Simulation summary

HSE06 gives NaGa3N3H [P3m1] a theoretical band gap of 2.70 eV.